Calculated properties

compound, symmetry, case, method, remark, result
IrCoGeSi, P21, "(100) surface, 13.9 Å film", DFT-PBE, -, average nearest-neighbor distance 2.344 Å; film thickness t from the outermost nuclear positions 13.14 Å; smallest interatomic separation 2.276 Å
orthorhombic FNPbSn, Pmm2, "two-dimensional (2D) nanosheet, 1 layer thick", PET-MAD-S 1.6 (machine-learned potential), doubtful: it includes the strain energy of another functional's geometry, formation energy -0.5 eV atom⁻¹
trigonal HfSSe, P3m1, "two-dimensional (2D) nanosheet, 1 layer thick", LAK, -, ionisation energy 6.1 eV
L11 PtCu, R-3m, -, DFT-PBE, -, volume per atom 14 A^3/atom
tetragonal PbTiO3, P4mm, "neutral Ti interstitial, 30-atom cell", DFT-r2SCAN, -, computed maximum gap around the Fermi energy 1.806 eV; computed energy gap between occupied and unoccupied states 0.250 eV
NbW4, I4/mmm, "(110) surface, 6.7 Å film", DFT-PBEsol, -, surface formation energy 3.5 J m⁻²
Ga2AlP3, P3m1, "(11-20) surface, 7.7 Å film", WC, -, conduction band minimum below the vacuum level 4.2 eV
monoclinic ordered Hf0.5Zr0.5SeTe, Pm, "two-dimensional (2D) nanosheet, number of layers: 2", optB88-vdW, -, electronic DOS in a window of about ±0.2 eV centered on the Fermi energy 0.143 states/eV per atom
triclinic AuBr2IRb, P-1, "neutral vacant Br site (VBr) (4-fold site), 30-atom supercell, elemental reference states", DFT-r2SCAN, -, ΔE_f 1.4 eV
KNaY4Cu2S8, Amm2, -, DFT-PBE, doubtful: it includes the strain energy of another functional's geometry, formation energy -1.7 eV atom⁻¹
AuBe5-type ZrNi5, F-43m, "V substituting for Zr, 1 in 4", DFT-PBE, -, substitutional energy 1.8 eV
γ-CuTi, -, "(100) face, 4.7 Å slab", DFT-r2SCAN, -, electronic DOS in a window of about ±0.2 eV centered on the Fermi energy 1.067 states/eV per atom
monoclinic Hf4N6TiZr, C2/m, -, DFT-PBEsol, -, formation energy -1.9 eV atom⁻¹
orthorhombic hafnium silicate, Cmmm, "(010) face, 6.5 Å slab", DFT (LDA), -, computed E_g^dir 1.938 eV
rhombohedral ordered Sn0.25Si0.75, R3m, "(11-20) face, H-terminated 4.0 Å slab", RPBE, -, ionisation energy 5.0 eV
trigonal Pb3SeTe2, P-3m1, "(10-10) face, 3.9 Å slab", PET-OMat-S (machine-learned potential), -, surface formation energy 0.4 J m⁻²